First-principles data

- In4BaSe7 (Pc, no. 7), (1 0 -1)-oriented surface: r2SCAN meta-GGA (remark: perhaps lowered by a distortion) E_surf 0.36 J/m^2
- RhBiSe (P213, no. 198), (1 0 0)-oriented surface: r²SCAN+rVV10 E_surf 1.07 J/m^2
- Sc2GeSi (Amm2), (100) surface: r²SCAN+rVV10 E_surf 1.54 J/m^2
- BeTaB (P-6m2, no. 187), (0001)-oriented surface: r2SCAN meta-GGA E_surf 4.09 J/m^2
- Nb7Cu3O19 (C2, no. 5), (0 1 0)-oriented surface: r²SCAN+U E_surf 0.86 J/m^2
- Zn3HgSb8 (P21, no. 4), (1 0 -3)-oriented surface: r²SCAN+rVV10 (remark: perhaps lowered by a distortion) E_surf 0.51 J/m^2
- sillenite-type Bi12GeO20, (3 1 0)-oriented surface: r2SCAN meta-GGA E_surf 0.56 J/m^2
- Hf4CN3 (R-3m, no. 166), (10-14)-oriented surface: r2SCAN meta-GGA E_surf 1.95 J/m^2
- Nb3W (Cmme), (001) surface: r2SCAN meta-GGA E_surf 2.18 J/m^2
- TlSr2 (P-62m, no. 189), (0001)-oriented surface: r2SCAN meta-GGA E_surf 0.44 J/m^2
- Sn2PbGeTe4 (Cm, no. 8), (0 1 0)-oriented surface: r²SCAN+rVV10 E_surf 0.42 J/m^2
- Bi3Rh (Pnma, no. 62), (0 0 1)-oriented surface: r²SCAN+rVV10 E_surf 0.39 J/m^2